Compound	Symmetry	Case	Functional	Remark	Magnetocrystalline anisotropy (positive for an easy axis) [meV/atom]
MnSeTe	P3m1	sheet, 1 layer	rVV10	doubtful	0.375